perovskite SrTiO3 with 1 Ti replaced by Hf in a supercell of 4 formula units, monodomain P1 phase in a (110) film, misfit strain u_m = +2%, pseudocubic axes a ≤ b, constant-strain conditions, T = 0 K by DFT-LDA (remark: the same calculation in r2SCAN+rVV10 missed its lab check; for one orientation of the dopants; seems to include a switch that may be irreversible; the cell is polar, so this may be a frozen ferroelectric's response; omits the quantum motion that keeps real SrTiO3 non-polar) => out-of-plane ε_r between E = −1 and +1 MV/cm 172, out-of-plane induced polarization at 1 MV/cm (stiffer sense) 14.89 μC cm⁻², stored energy density at an out-of-plane field of 1 MV/cm in the stiffer direction 4.74 J/cm³